Computed values

HgZn3Se3Te (space group Imm2) / HSE06 / calculated smallest valence-to-conduction band gap at the same k-point: 0.993 eV
C14H16N2O6 (space group P-1), at 4 GPa / HSE06+D3(BJ) / calculated smallest valence-to-conduction band gap at the same k-point: 2.540 eV
SnPb2O4 (space group Pmc21) / HSE06 / calculated smallest valence-to-conduction band gap at the same k-point: 1.285 eV
B2PAs (space group R3m), (10-10)-plane biaxial strain: +1.2% / evGW@r²SCAN / calculated smallest valence-to-conduction band gap at the same k-point: 3.748 eV